| compound | space group | method | result |
|---|---|---|---|
| orthorhombic LiCu2Sn | Pmmn, no. 59 | DFT-r2SCAN | rigidity modulus 30 GPa; elastic modulus (E) 81 GPa |
| trigonal RbBe2PS | P3m1, no. 156 | DFT-r2SCAN | atomic volume 18.6 Å³ per atom |